{"compound": "CaCu₂GaAl", "space_group": "P4/nmm", "method": "r2SCAN meta-GGA", "ε2 at 0.5 eV excluding the intraband (Drude) term": 93, "ε2 at 0.75 eV excluding the intraband (Drude) term": 52, "ε2 at 1 eV excluding the intraband (Drude) term": 30, "ε2 at 1.25 eV excluding the intraband (Drude) term": 22, "ε2 at 1.5 eV excluding the intraband (Drude) term": 17, "ε2 at 2 eV excluding the intraband (Drude) term": 12}
{"compound": "BaSrPt₂", "space_group": "Amm2", "method": "r2SCAN meta-GGA", "ε2 at 0.5 eV excluding the intraband (Drude) term": 29, "ε2 at 0.75 eV excluding the intraband (Drude) term": 18, "ε2 at 1 eV excluding the intraband (Drude) term": 16, "ε2 at 1.25 eV excluding the intraband (Drude) term": 18, "ε2 at 1.5 eV excluding the intraband (Drude) term": 17, "ε2 at 2 eV excluding the intraband (Drude) term": 12}
{"compound": "SmIr₂B₂", "space_group": "Fddd", "method": "r2SCAN meta-GGA", "ε2 at 0.5 eV excluding the intraband (Drude) term": 48, "ε2 at 0.75 eV excluding the intraband (Drude) term": 22, "ε2 at 1 eV excluding the intraband (Drude) term": 15, "ε2 at 1.25 eV excluding the intraband (Drude) term": 9.7, "ε2 at 1.5 eV excluding the intraband (Drude) term": 9.8, "ε2 at 2 eV excluding the intraband (Drude) term": 11}
{"compound": "Zr₂RhAl₃", "space_group": "P6₃/mmc", "method": "r2SCAN meta-GGA", "ε2 at 0.5 eV excluding the intraband (Drude) term": 45, "ε2 at 0.75 eV excluding the intraband (Drude) term": 39, "ε2 at 1 eV excluding the intraband (Drude) term": 39, "ε2 at 1.25 eV excluding the intraband (Drude) term": 29, "ε2 at 1.5 eV excluding the intraband (Drude) term": 24, "ε2 at 2 eV excluding the intraband (Drude) term": 20}
{"compound": "NbPo2", "space_group": "R3m", "method": "r2SCAN+rVV10", "ε2 at 0.5 eV excluding the intraband (Drude) term": 7.3, "ε2 at 0.75 eV excluding the intraband (Drude) term": 12, "ε2 at 1 eV excluding the intraband (Drude) term": 10, "ε2 at 1.25 eV excluding the intraband (Drude) term": 8.0, "ε2 at 1.5 eV excluding the intraband (Drude) term": 8.3, "ε2 at 2 eV excluding the intraband (Drude) term": 8.0}
{"compound": "TiZn₁₅", "space_group": "P6̄m2", "method": "r2SCAN meta-GGA", "ε2 at 0.5 eV excluding the intraband (Drude) term": 130, "ε2 at 0.75 eV excluding the intraband (Drude) term": 91, "ε2 at 1 eV excluding the intraband (Drude) term": 84, "ε2 at 1.25 eV excluding the intraband (Drude) term": 66, "ε2 at 1.5 eV excluding the intraband (Drude) term": 58, "ε2 at 2 eV excluding the intraband (Drude) term": 36}
{"compound": "CaLa₅Ga₆", "space_group": "Cmmm", "method": "r2SCAN meta-GGA", "ε2 at 0.5 eV excluding the intraband (Drude) term": 24, "ε2 at 0.75 eV excluding the intraband (Drude) term": 24, "ε2 at 1 eV excluding the intraband (Drude) term": 35, "ε2 at 1.25 eV excluding the intraband (Drude) term": 40, "ε2 at 1.5 eV excluding the intraband (Drude) term": 36, "ε2 at 2 eV excluding the intraband (Drude) term": 29}
{"compound": "Co₃PtN", "space_group": "Pm3̄m", "method": "r2SCAN meta-GGA", "ε2 at 0.5 eV excluding the intraband (Drude) term": 32, "ε2 at 0.75 eV excluding the intraband (Drude) term": 36, "ε2 at 1 eV excluding the intraband (Drude) term": 33, "ε2 at 1.25 eV excluding the intraband (Drude) term": 30, "ε2 at 1.5 eV excluding the intraband (Drude) term": 28, "ε2 at 2 eV excluding the intraband (Drude) term": 26}
{"compound": "SrAg₂Au₁₀", "space_group": "Fmmm", "method": "r2SCAN meta-GGA", "ε2 at 3 eV excluding the intraband (Drude) term": 7.4, "ε2 at 5 eV excluding the intraband (Drude) term": 4.9}
{"compound": "Y₆SbAs₂Se₃", "space_group": "C2/m", "method": "r2SCAN+rVV10", "ε2 at 0.5 eV excluding the intraband (Drude) term": 26, "ε2 at 0.75 eV excluding the intraband (Drude) term": 7.0, "ε2 at 1 eV excluding the intraband (Drude) term": 2.8, "ε2 at 1.25 eV excluding the intraband (Drude) term": 1.6, "ε2 at 1.5 eV excluding the intraband (Drude) term": 1.1, "ε2 at 2 eV excluding the intraband (Drude) term": 2.6}
{"compound": "SrC8", "space_group": "P6/mmm", "method": "r2SCAN meta-GGA", "ε2 at 0.5 eV excluding the intraband (Drude) term": 33, "ε2 at 0.75 eV excluding the intraband (Drude) term": 7.9, "ε2 at 1 eV excluding the intraband (Drude) term": 5.3, "ε2 at 1.25 eV excluding the intraband (Drude) term": 4.7, "ε2 at 1.5 eV excluding the intraband (Drude) term": 2.8, "ε2 at 2 eV excluding the intraband (Drude) term": 1.5}
{"compound": "Sc₂RhAl₈", "space_group": "P4/mmm", "method": "r2SCAN meta-GGA", "ε2 at 3 eV excluding the intraband (Drude) term": 16, "ε2 at 5 eV excluding the intraband (Drude) term": 11}